Simulation summary

| Compound | Space group | Method | Remark | min. Pb–1NN distance [angstrom] | Distance from Pb to its farthest first-shell neighbor [angstrom] |
|---|---|---|---|---|---|
| Pb₂ZnN₂ | I4/mmm, no. 139 | PBEsol | doubtful | 2.292 | 2.292 |